Simulation summary

1. surface reaction C2H5_ads → CH3_ads + CH2_ads at the Al-terminated (001) surface of θ-CuAl2: rev-vdW-DF2 (remark: not checked against measurements) surface reaction energy ΔE, each adsorbate in its own cell -0.41 eV
2. Ru (0001), bare, reaction Ru(tmm)(CO)3 → Ru(tmm)(CO)2* + CO* (Ru(tmm)(CO)3 = tricarbonyl(trimethylenemethane)ruthenium) at a full inhibitor layer of pyridine (bound by pyridine → pyridine*; 2.5 per nm²), A = 1.57 nm² per cell: optB88-vdW//r²SCAN+rVV10 (remark: not checked against measurements; the inhibitors move aside, over an unknown barrier) ΔE, separated reactants → adsorbed products -0.79 eV
3. Si(100)-(2×1), with one H on each dimer atom, reaction Hf(NEtMe)4 → Hf(NEtMe)3* + NEtMe* (opening one of the surface's Si-Si bonds; Hf(NEtMe)4 = tetrakis(ethylmethylamido)hafnium), 1.18 nm² cell: rev-vdW-DF2//r²SCAN+rVV10 (remark: not checked against measurements) reaction energy before product desorption, relative to the separated reactants, with the surface annealed -0.21 eV
4. reaction Mo(C6H6)* + O* → Mo* + cyclo[CH(O)CHCHCHCHCH]* on Mo(110): RPBE//rev-vdW-DF2 (remark: this method puts whole depositions too far uphill) surface reaction energy ΔE, each adsorbate in its own cell 1.82 eV
5. bare TiN(100) surface, reaction GaMe3 → C3H8Ga* + H* (by C-H scission, on the surface's metal atoms; GaMe3 = trimethylgallium), A = 1.16 nm² per cell: optB88-vdW//r²SCAN+rVV10 (remark: not checked against measurements) ΔE, separated reactants → adsorbed products -0.27 eV
6. OH-terminated amorphous Ta2O5 (4.7 OH nm⁻²), reaction [C4H9O3P]H* + HfCl4 → [C4H9O3P]HfCl3* + HCl at a full inhibitor layer of butylphosphonic acid (bound by BuPO3H2 + OH* → PC4H10O3* + H2O; 4.7 per nm²), less one molecule per cell,, A = 1.27 nm² per cell: ωB97M-V//r²SCAN+rVV10 (remark: not checked against measurements; a chelated product may be lower; one patch of a glass that a learned potential made; the reference layer relaxed to a lower form; the slab has a lower form) reaction energy between isolated reactants and isolated products -0.53 eV
7. the reaction MoCl5* + SiI3* → MoCl4* + SiClI3* on Si-terminated Mo3Si(110): r²SCAN+rVV10//rev-vdW-DF2 (remark: this method puts whole depositions too far uphill) surface reaction energy ΔE, each adsorbate in its own cell -0.02 eV
8. surface reaction AlF2_ads → AlF_ads + F_ads on single-crystal Rh(111): optB88-vdW//rev-vdW-DF2 (remark: this method puts whole depositions too far uphill) surface reaction energy ΔE, each adsorbate in its own cell 1.10 eV
9. W (110), bare, reaction [C4H10O3P]H* + Hf(NMe2)4 → [C4H10O3P]Hf(NMe2)3* + HNMe2 (Hf(NMe2)4 = tetrakis(dimethylamido)hafnium) at a full inhibitor layer of butylphosphonic acid (bound by BuPO3H2 → PC4H10O3* + ½ H2; 5.4 per nm²), less one molecule per cell,, A = 1.48 nm² per cell: optB88-vdW//r²SCAN+rVV10 (remark: not checked against measurements; a chelated product may be lower; a product has no bond to the surface, and might desorb; other bonds change too; the reference layer relaxed to a lower form) reaction energy between isolated reactants and isolated products -1.62 eV
10. the reaction cyclo[CH2CH2CH2CHCHCH]* → chd* + H* on Ir(211), chd: 1,3-cyclohexadiene: r²SCAN+rVV10//rev-vdW-DF2 (remark: not checked against measurements) surface reaction energy ΔE, each adsorbate in its own cell -0.71 eV
11. silanol-terminated SiO2(101) in the α-cristobalite structure, α_OH = 4.9 OH/nm² (single silanols only), reaction O-Hf(C5H5)(NMe2)2* + H2 → O-HfH(C5H5)(NMe2)* + HNMe2 (co-reactant's ligand exchange; following O-H* + HfCp(NMe2)3 → O-Hf(C5H5)(NMe2)2* + HNMe2; the grafted Hf is bonded to one O of the surface), A = 1.63 nm² per surface cell: r²SCAN+rVV10 (remark: not checked against measurements; other bonds change too) energy of the separated products relative to the separated reactants 1.05 eV, pre-desorption reaction energy, from separated reactants to adsorbed products 0.06 eV, E_des (product) 0.99 eV
12. scission of SiClF3* into SiClF2* and F* on the (011) face of PtSi terminated by Si (axes b < a < c): r²SCAN+rVV10//rev-vdW-DF2 (remark: not checked against measurements) surface reaction energy ΔE, each adsorbate in its own cell -1.34 eV
13. reaction CO* → C* + O* on Si-terminated tetragonal MoSi2(112): rev-vdW-DF2 (remark: not checked against measurements; the surface itself rearranges) surface reaction energy ΔE, each adsorbate in its own cell -0.61 eV
14. Al(Me-amd)(C2H5)2* dissociation into Al(Me-amd)(C2H5)* and C2H5* on Al/Ni-terminated NiAl(110), Me-amd: N,N'-dimethylacetamidinate: r²SCAN+rVV10//rev-vdW-DF2 (remark: this method puts whole depositions too far uphill) surface reaction energy ΔE, each adsorbate in its own cell 0.04 eV
15. Si(001)-(2×1) with first-layer atoms of Ge and all other surface sites capped by H, reaction SiHCl* → Si* + HCl(g) (elimination from an adsorbed fragment; the group's Cl leaves with one of its own H atoms) bridging neighbouring atoms of two dimers in one row (Ge and Ge), A = 2.36 nm² per surface cell: rev-vdW-DF2//r²SCAN+rVV10 (remark: not checked against measurements) reaction energy ΔE_r to the isolated products 1.83 eV, energy of reaction to the adsorbed products (desorption not included) 1.66 eV, E_des (product) 0.17 eV
16. the reaction SiI3N(C(CH3)(NCH(CH3)2))(CH(CH3)2)* → iPr-amd* + SiI3* on Si-terminated NiSi2(111), iPr-amd: N,N'-diisopropylacetamidinate: RPBE//rev-vdW-DF2 (remark: not checked against measurements; a lower, chelated state may have been missed) surface reaction energy ΔE, each adsorbate in its own cell -1.08 eV
17. OH-terminated amorphous Al2O3 (7.2 OH nm⁻²), reaction InCp → In* + C5H5* (InCp = (cyclopentadienyl)indium), A = 1.11 nm² per cell: r²SCAN+rVV10 (remark: not checked against measurements; one patch of a glass that a learned potential made; other bonds change too; the slab has a lower form) ΔE, separated reactants → adsorbed products -0.11 eV
18. scission of chemisorbed Co(NO) into adsorbed Co and adsorbed NO on Al/Co-terminated CoAl(110): RPBE//rev-vdW-DF2 (remark: this method puts whole depositions too far uphill; may include the slab's own magnetism; the program warned about an electronic state) surface reaction energy ΔE, each adsorbate in its own cell 0.12 eV
19. (CH3)3CNH2(a) → (CH3)3CNH(a) + H(a) on the Si-terminated (10-12) face of TaSi2: optB88-vdW//rev-vdW-DF2 (remark: not checked against measurements) surface reaction energy ΔE, each adsorbate in its own cell -0.68 eV
20. bond-breaking step that turns adsorbed Al(C2H5)Br2 into adsorbed Al(C2H5)Br plus bromine adatom on Al/Sc-terminated Al3Sc(111): rev-vdW-DF2 (remark: this method puts whole depositions too far uphill) surface reaction energy ΔE, each adsorbate in its own cell -0.11 eV
21. fragmentation of surface-bound Al(N(CH3)2)3Cl into Al(N(CH3)2)2Cl and N(CH3)2 adsorbates on the (110) face of RhAl with a mixed aluminum–rhodium top layer: r²SCAN+rVV10//rev-vdW-DF2 (remark: this method puts whole depositions too far uphill) surface reaction energy ΔE, each adsorbate in its own cell -0.34 eV
22. CH2NH2(a) → CH2NH(a) + H(a) on the Al-terminated (110) face of Al3Ti: r²SCAN+rVV10//rev-vdW-DF2 (remark: not checked against measurements) surface reaction energy ΔE, each adsorbate in its own cell 0.24 eV
23. OH-covered Cu2O(100) (5.6 bridging OH per nm²), a model for native Cu oxide, reaction CoCp(CO)2 → C7H4CoO2* + H* (by C-H scission; CoCp(CO)2 = dicarbonyl(cyclopentadienyl)cobalt), A = 1.43 nm² per cell: HSE06-D3(BJ)//r²SCAN+rVV10 (remark: not checked against measurements) reaction energy before product desorption, relative to the separated reactants, with the surface annealed -0.96 eV
24. amorphous HfO2 with 6.7 OH per nm², reaction O-[C4H12NSi]* + HfCp2Me2 → O-Hf(C5H5)2Me* + [C4H12NSi]Me (HfCp2Me2 = bis(cyclopentadienyl)dimethylhafnium) at a full inhibitor layer of bis(dimethylamino)dimethylsilane (bound by SiMe2(NMe2)2 + H* → SiC4H12N* + C2H7N; 1.7 per nm²), less one molecule per cell,, 1.19 nm² cell: ωB97M-V//r²SCAN+rVV10 (remark: not checked against measurements; one patch of a glass that a learned potential made; other bonds change too) ΔE, separated reactants → adsorbed products -1.03 eV, reaction energy between isolated reactants and isolated products -0.20 eV
25. Co (0001), bare, reaction Mo(NMe2)4 → Mo(NMe2)3* + NMe2* (Mo(NMe2)4 = tetrakis(dimethylamido)molybdenum), A = 0.84 nm² per cell: rev-vdW-DF2//r²SCAN+rVV10 (remark: not checked against measurements) ΔE, separated reactants → adsorbed products -2.57 eV
26. Zn(C2H5)(ads) → Zn(ads) + C2H5(ads) on Cu(111): RPBE//rev-vdW-DF2 (remark: this method puts whole depositions too far uphill) surface reaction energy ΔE, each adsorbate in its own cell 1.05 eV
27. a-Si3N4 slab terminated by NH2 (4.3 nm⁻²) and NH (4.3 nm⁻²), reaction N-H* + MoCl5 → N-MoCl4* + HCl at a full inhibitor layer of 2,2,6,6-tetramethyl-3,5-heptanedione (enol) (bound by Hthd + NH2* → C11H19O2* + NH3; 1.7 per nm²), less one molecule per cell,, A = 1.16 nm² per cell: r²SCAN+rVV10 (remark: not checked against measurements; its edge-sharing tetrahedra may be unusually reactive; one patch of a glass that a learned potential made; the reference layer relaxed to a lower form; the slab has a lower form) ΔE, separated reactants → adsorbed products -1.29 eV, reaction energy between isolated reactants and isolated products -0.22 eV
28. bond-breaking step that turns adsorbed SiH2I2 into adsorbed SiH2I plus iodine adatom on Co/Si-terminated CoSi(100): RPBE//rev-vdW-DF2 (remark: not checked against measurements; an adsorbate has partly split) surface reaction energy ΔE, each adsorbate in its own cell -0.49 eV
29. organosilicate glass (SiCOH) with two methyl groups to three Si (modelled as Si27C18O45H54), reaction Si-CH3 + NH3 → Si-NH2 + CH4 of one molecule with one Si-CH3 bond, at one 1.83 Å bond picked for a low product, with the attacked Si bonded to 3 O and 1 C, and the leaving C to 3 H and 1 Si at angles of 110°, 111° and 113° to the bond: r²SCAN+rVV10 (remark: this method missed its lab check on reaction energies; the glass is a bond-switching model) E(reacted glass) + E(gas-phase by-product) − E(pristine glass) − E(gas-phase reactant) -0.81 eV
30. CH2C(CH)CH2_ads → CH2C(CH)CH_ads + H_ads step on the Ru/Si-terminated surface of CsCl-type RuSi(110): RPBE//rev-vdW-DF2 (remark: not checked against measurements) surface reaction energy ΔE, each adsorbate in its own cell 0.83 eV
31. N atom transfer from adsorbed (CH3)3CN to the Si-terminated (112) surface of tetragonal WSi2, leaving CH3C(CH3)CH3*: RPBE//rev-vdW-DF2 (remark: not checked against measurements) surface reaction energy ΔE, each adsorbate in its own cell -0.87 eV
32. amorphous WO3, OH coverage 4.1 nm⁻² (native WOx model), reaction EtOH → OEt* + H* (by O-H scission; EtOH = ethanol), A = 1.46 nm² per cell: HSE06-D3(BJ)//r²SCAN+rVV10 (remark: not checked against measurements; one patch of a glass that a learned potential made) ΔE, separated reactants → adsorbed products -0.58 eV